Calculated properties

We ran PET-MAD-S 1.6 (machine-learned potential) on Pt4Ti2HfP4 (I-42m, no. 121) and found that its formation energy is -0.89 eV/atom.